Calculations on a C atom (in C2H6NSi; bonded to 3 H and N) of the adsorbed product of the step O-SiH(NMe2)2* → O-SiH(NMeCH2)* + HNMe2 (earlier: SiH(NMe2)3 binds at O-H and loses NMe2 as HNMe2) on SiO₂(101) (α-cristobalite, single SiOH: 4.9 nm⁻²) (surface coverage 0.61 nm⁻²) with HSE06 ΔSCF on r²SCAN+rVV10 geometries (remark: not checked against measurements; the product may have lower forms) yield a C 1s CLS (ref.: C bonded to 3 H and N in SiH(NMe2)3 gas) of 0.30 eV.